Simulation summary

transition-state theory on r2SCAN+rVV10 gives WCl5 adsorbed on a full inhibitor layer of acetic acid (bound by AcOH + OH* → C2H3O2* + H2O; 3.4 per nm²) on amorphous SiO2 with 4.1 OH per nm² (1.45 nm² cell, gas at 10 Pa) (remark: not checked against measurements; one patch of a glass that a learned potential made; the slab has a lower form; with estimated vibrations) a log10 of the equilibrium fractional coverage by the intact molecule, ignoring reactions (400 °C) of -4.0.

transition-state theory on optB88-vdW//r2SCAN+rVV10 predicts that octylphosphonic acid adsorbed on a-Si₃N₄ surface bearing 4.3 NH₂ groups and 4.3 NH groups per nm² (2.33 nm² surface unit cell, gas-phase pressure of 10 Pa) (remark: not checked against measurements; one patch of a glass that a learned potential made; the slab has a lower form) has a log10 of the equilibrium fractional coverage by the intact molecule, ignoring reactions (250 °C) of 0.0.

transition-state theory on rev-vdW-DF2//r2SCAN+rVV10 gives HfCl4 adsorbed on a full inhibitor layer of acetic acid (bound by AcOH → C2H3O2* + ½ H2; 7.4 per nm²) on clean W(110) (1.48 nm² surface unit cell, gas-phase pressure of 10 Pa) (remark: not checked against measurements; with estimated vibrations) a log10 of the equilibrium fractional coverage by the intact molecule, ignoring reactions (250 °C) of -7.1.

transition-state theory on HSE06-D3(BJ)//r2SCAN+rVV10 gives MoO2Br2 adsorbed on a full inhibitor layer of acetic acid (bound by AcOH + OH* → C2H3O2* + H2O; 5.4 per nm²) on amorphous Al2O3 with 7.2 OH per nm² (1.11 nm² cell, gas at 10 Pa) (remark: not checked against measurements; one patch of a glass that a learned potential made; the reference layer relaxed to a lower form; the slab has a lower form; with estimated vibrations) a log10 of the equilibrium fractional coverage by the intact molecule, ignoring reactions (400 °C) of -6.0.

transition-state theory on rev-vdW-DF2//r2SCAN+rVV10 gives tricarbonyl(2,3-dimethylbutadiene)ruthenium adsorbed on a full inhibitor layer of ethanol (bound by EtOH → C2H5O* + ½ H2; 5.7 per nm²) on bare Ru(0001) (1.57 nm² cell, gas at 10 Pa) (remark: not checked against measurements; with estimated vibrations) a log10 of the equilibrium fractional coverage by the intact molecule, ignoring reactions (250 °C) of -11.8.

transition-state theory on ωB97M-V//r2SCAN+rVV10 gives tetrakis(dimethylamido)hafnium adsorbed on a full inhibitor layer of hexanethiol (bound by HexSH + OH* → C6H13S* + H2O; 4.2 per nm²) on amorphous HfO₂ surface with an OH density of 6.7 nm⁻² (1.19 nm² surface unit cell, gas-phase pressure of 10 Pa) (remark: not checked against measurements; one patch of a glass that a learned potential made; with estimated vibrations) a log10 of the equilibrium fractional coverage by the intact molecule, ignoring reactions (250 °C) of -7.7.